Computed values

* V2CO (R-3m), (11-20) surface, 8.7 Å film: LDA theoretical band-gap energy 0.00 eV
* scandia (P-3m1, #164), N incorporated on the O sublattice (N_O) (6-fold site), 16.7% N: PBEsol net spin magnetization integrated over the cell 0.997 Bohr magnetons
* MgO (Fm-3m), (110) surface, 7.4 Å film: PBEsol average nearest-neighbor distance 2.038 Å, slab thickness between the outermost nuclei 5.871 Å, minimum nearest-neighbour distance 2.010 Å
* Hf2Ti2C3N (R-3m), neutral C interstitial, 32-atom cell, from the pure elements: PBEsol formation energy E_f 3.62 eV
* silicon carbide (Imm2, #44), neutral vacant C site (Va_C), under -3% of biaxial strain in the (110) plane, 32-atom cell: PBEsol average nearest-neighbor outward relaxation at the defect site -0.058 Å, maximum atomic displacement in the host lattice 0.139 Å
* Ga2Tl2Se2TeS (Fmm2, #42): HSEsol (remark: doubtful: it includes the strain energy of another functional's geometry) mixing energy relative to TlGaSeTe and TlGaSeS in the Fmmm structure 8.656 meV per atom
* BTO (Pmm2, #25), neutral vacant Ba site (Va_Ba), under +1.5% of biaxial strain in the (100) plane, 30-atom cell: PBEsol average nearest-neighbor outward relaxation at the defect site 0.044 Å, maximum atomic displacement in the host lattice 0.073 Å
* YScInN3 (yttrium scandium indium nitride) (P3m1, #156), neutral vacant In site (Va_In) (site 2 of 2), 36-atom cell: PBEsol (remark: doubtful: the moment doesn't fit the electron count, so bands are partly filled on this k-mesh) theoretical maximum bandgap in the neighbourhood of the Fermi energy 1.142 eV, theoretical occupied-unoccupied gap 0.000 eV
* Pb4S2SeTe (C2/m): PET-OMat-S (machine-learned potential) heat of formation -0.50 eV per atom
* MgZn3S4 (magnesium zinc sulfide) (Pmm2, #25), P incorporated on the S sublattice (P_S) (next to 2 Mg and 2 Zn), under +3% of biaxial strain in the (001) plane, 12.5% P: PBE unit cell dimension a 4.009 Å, b lattice parameter 8.027 Å, unit cell dimension c 5.328 Å, doped-site bond distance d_avg, averaged over the 4 nearest neighbours 2.434 Å, volume change per atom 0.535 %
* (0001)-oriented C40 vanadium disilicide surface, 8.4 Å film: LDA net magnetic moment μ 0.16 μB/atom
* (010)-oriented W3GeSi5 surface (Fmm2, #42), 13.8 Å film: PET-OMat-S (machine-learned potential) surface energy γ 2.05 J/m2
* Al4AsP3 (P-43m, #215): PBEsol (remark: doubtful) direction-averaged optical dielectric constant 8.605, directionally averaged long-wavelength refractive index 2.933
* (001)-oriented B27 titanium monosilicide surface, 5.0 Å film: LDA DOS within ~0.2 eV of EF 1.269 states/eV per atom
* Co2GeSi (C2/m, #12): PBE unit cell dimension a 11.71 Å, b lattice parameter 3.618 Å, unit cell dimension c 4.900 Å, density 7.087 g/cc, average nearest-neighbor distance 2.344 Å, cell angle beta (conventional cell) 99.11 deg
* (11-20)-oriented B2NP surface (R3m, #160), 7.2 Å film: LDA (remark: doubtful: the gap is so narrow that the bands may be crossed or inverted) theoretical minimum direct band gap 0.719 eV
* (11-20)-oriented LiNbO3-type zinc metagermanate surface, 7.6 Å film: PBE IP 7.17 eV
* NbCrGe (niobium chromium germanide) (P-62m, #189), (10-10) face, 11.6 Å film: revPBE (remark: doubtful) DOS within ~0.2 eV of EF 0.794 states/eV per atom
* 10H-PbI2 (P3m1), sheet, 1 layer: PBEsol IP 6.40 eV
* (010)-oriented Ni2GeSi surface (Pmc21, #26), 11.2 Å film: PBEsol DOS within ~0.2 eV of EF 0.502 states/eV per atom
* TiSnS2Se2 (P2/m), sheet, 1 layer: RPBE (remark: doubtful: it includes the strain energy of another functional's geometry) cleavage energy Ecl -0.24 J/m2
* (110)-oriented c-silicon surface, 7.7 Å film, hydrogen-capped: revTPSS conduction band minimum below the vacuum level 3.64 eV
* Mo2CrN3 (R32): PBE volume 9.5 Å³ per atom
* rocksalt magnesium sulphide (Fm-3m, #225), neutral vacant Mg site (Va_Mg), 54-atom cell, Mg-rich: PBE+D3(BJ) (remark: doubtful: it includes the strain energy of another functional's geometry) formation energy E_f 5.65 eV